DFT results

1. Y2PaRu2 (space group C2/c): isotropic Eliashberg theory in r2SCAN superconducting temperature by isotropic Eliashberg theory 10.2 K